Simulation summary

crystal & space group & theory & incompressibility [GPa] \\
\hline
W3VSi8 & C2/m & PET-OMat-S (machine-learned potential) & 203 \\